formula & space group & system & method & remark & result \\
\hline
amorphous mixed oxide of indium, gallium and zinc in the atomic proportions 2:1:1 & - & In atom (bonded to 5 O; 2.52 Å from the defect) at an O vacancy holding two H (charge +2; as one H on metal and a hydroxyl; the missing O was bonded to 2 In and 2 Zn; nearest metals Zn at 1.9 Å, In at 2.2 Å, In at 2.2 Å, Zn at 2.6 Å and Zn at 3.5 Å) & r2SCAN & such values missed their lab check, which had only other elements; a learned potential made the glass & ¹¹⁵In C_Q -113 MHz; ηQ 0.28 \\
hydroxylated monoclinic HfO2(-111), with 2.3 terminal OH and 2.3 bridging OH per nm² & - & band of the torsion of CH3 bonded to Si (one mode per cell) at the reacting site after the step O-H* + SiMe2(NMe2)2 → O-SiMe2(NMe2)* + HNMe2, 1.3 nm² cell & rev-vdW-DF2 & such values missed their lab check in r2SCAN+rVV10; the product may have lower forms; less sure, as it couples to atoms that were held & harmonic vibrational frequency 307 cm-1 \\
(Al, F) co-doped rutile TiO2 with 1 Al replacing Ti and 1 F replacing O in 8 formula units & - & single-domain (101) thin film coherent with RuO2, at 0 K and constant strain, energetically preferred among sampled configurations, P1 structure, axes of the rutile parent cell & LDA & the same calculation in r2SCAN+rVV10 missed its lab check; for one orientation of the dopants; r2SCAN+rVV10 missed a lab check of how strain shifts anatase's soft mode; undoped rutile TiO2 comes out much too soft & out-of-plane polarization change ΔP⊥ under a field of 1 MV/cm applied in the softer sense 8.23 μC cm⁻²; out-of-plane energy storage density at 1 MV/cm (softer polarity) 4.10 J/cm³ \\
subsurface Cl interstitial at the Si-terminated CoSi2(111) surface & - & 2.0 Cl atoms/nm², lowest-energy site within 2.58 Å below the surface & rev-vdW-DF2 & metastable, as a structure with a displaced host atom lies over 1 eV lower & z(Cl) − z(top atoms of clean surface) -1.63 Å; d_min(Cl–Co) 2.06 Å; d_min(Cl–Si) 2.13 Å; QTAIM charge of Cl -0.94 e \\
decomposition of CCHCHCHC* to CCHCHCC* + H* over Al/Ni-terminated NiAl(110) in the presence of preadsorbed atomic oxygen (8.5 atoms/nm²) & - & 0.94 nm² surface supercell & optB88-vdW//rev-vdW-DF2 & the same calculation in rev-vdW-DF2 missed its lab check on clean surfaces' barriers; the surface itself rearranges; the layer rearranges into a higher form than its reference, and a lower one may exist & transition-state destabilisation relative to the clean surface, both energies referenced to the gas (positive = less stable) 0.80 eV \\
gas-phase dissociative electron attachment e⁻ + SnH3(tBu) → SnH3⁻ + tBu & - & - & CCSD(T)//ωB97X-D3(BJ) & not checked against measurements & thermodynamic threshold energy at 0 K 0.71 eV \\
regular Si-N bond near the interface of Si3N4 on the polar faces of GaN & - & 1.1 Å into the amorphous Si3N4 from interface 2, the N face, (000-1), of GaN against Si3N4, total charge 0, reaction: Si-N + H2O → Si-OH + H-N & r2SCAN & one path at one site in one model; the bonds that change differ from those named; an end point may not be fully relaxed; may include a change elsewhere in the stack; the path dips below its end; not checked against measurements & formation energy of the final state from the neutral site and gas-phase H2O -0.27 eV \\
amorphous mixed oxide of indium, gallium and zinc in the atomic proportions 1:3:6 & - & O atom (bonded to 1 Ga and 2 Zn; to 1 Ga and 3 Zn without the defect; 3.52 Å from the defect) at an O vacancy holding two H (charge +2; as one H on metal and a hydroxyl; the missing O was bonded to 1 Ga and 3 Zn; nearest metals Ga at 1.7 Å, Zn at 2.0 Å, Zn at 2.1 Å, Zn at 2.4 Å and Ga at 3.3 Å) & HSE06 on r²SCAN geometries & such values missed their lab check; a learned potential made the glass; includes a lasting rearrangement of the glass & ¹⁷O C_Q 4.69 MHz \\
gas-phase reaction SiCl(CH3)3 + SiH(NH2)3 → SiH(CH3)3 + SiCl(NH2)3 & - & second reactant: a molecular model of a hydride on nitride; surface modeled: silicon nitride & transition-state theory with Eckart tunneling on ωB97M-V//ωB97X-D3(BJ) & not checked against measurements & log10 P_rxn (per collision, T = 100 °C, high-pressure limit) -26.1; log10 P_rxn (per collision, T = 200 °C, high-pressure limit) -21.8; log10 P_rxn (per collision, T = 300 °C, high-pressure limit) -19.1; log10 P_rxn (per collision, T = 400 °C, high-pressure limit) -17.1 \\
IGZO (InGaZnO4) & P2/m & tungsten–zinc complex (W_In–Zn_Ga), cations ordered, energetically most favourable configuration at each charge & DD-r²SCAN & the supercell may bias an open shell's anisotropy; not checked against measurements & lowest eigenvalue of the elastic dipole tensor in charge state 0 (positive for lattice expansion) -0.5 eV; intermediate eigenvalue of the elastic dipole tensor in charge state 0 (positive for lattice expansion) 0.7 eV; highest principal component of the elastic dipole tensor, P_max (charge state 0, positive for expansion of the host) 1.5 eV \\
thermal ALD of Al3Ta on Al-terminated Al3Ta(110) from Ta(CH3)3Cl2, then Al(CH3)2Cl, then H2 & - & doses: 10 Pa for 2 s then 100 Pa for 10 s then 100 Pa for 10 s, with 5 s purges & a mean-field microkinetic model on RPBE//rev-vdW-DF2 (worse than guessing on published processes) & this model missed its lab check; growth from the precursor alone may be false; the model has no sink for the precursor's carbon, so any that stays limits growth; saturation is unsure, as dense layers rebuild the surface; the cycles deposit an excess of the co-reactant's metal, with solid C favoured & net Al growth per cycle at 400 °C 85 atoms/nm²; net Ta growth per cycle at 400 °C 0.00 atoms/nm² \\
wurtzite ZnO with 25% Li and 25% In on the cation sublattice & - & fully relaxed, single Zn24Li12In12O48 SQS & r²SCAN+rVV10 & - & (Z*11 + Z*22)/2 of Zn, mean, with axis 3 along c 2.06 e; average Born effective charge of Zn along the c axis 2.08 e; (Z*11 + Z*22)/2 of Li, mean, with axis 3 along c 1.04 e; average Born effective charge of Li along the c axis 1.04 e; (Z*11 + Z*22)/2 of In, mean, with axis 3 along c 2.90 e; average Born effective charge of In along the c axis 3.22 e \\
the gas-phase dissociative electron attachment e⁻ + Ir(hfac)(CO)2 → Ir(CO)2⁻ + hfac & - & hfac: hexafluoroacetylacetonato & r²SCAN-D4//ωB97X-D3(BJ) & not checked against measurements & thermodynamic threshold energy at 0 K 2.60 eV \\
pair of neutral B and I atoms in vacuum & - & lowest-energy spin-unrestricted solution found & scalar-relativistic r²SCAN & - & N↑ − N↓ at 1.1 Å separation 0.00; N↑ − N↓ at 1.2 Å separation 0.00; N↑ − N↓ at 1.3 Å separation 0.00; N↑ − N↓ at 1.4 Å separation 0.00; N↑ − N↓ at 1.5 Å separation 0.00; N↑ − N↓ at 1.6 Å separation 0.00 \\
lone nickel adatom on monolayer MoS2 & - & - & r²SCAN+rVV10 & - & shortest interatomic distance to S at the top of the lowest hopping barrier 2.02 Å; vertical distance above the clean surface's outermost atom at the saddle of the minimum-barrier hop 1.06 Å; net atomic charge from Bader analysis at the saddle of the easiest hop 0.41 e; adatom spin moment magnitude (Hirshfeld) at the lowest-barrier hopping saddle point 0.00 μ_B \\
Ag & Fm-3m & Pd on Ag's site & r2SCAN & the same calculation in PBEsol missed its lab check & triply degenerate eigenvalue of the elastic dipole tensor (> 0 for dilatation of the crystal) -2.0 eV \\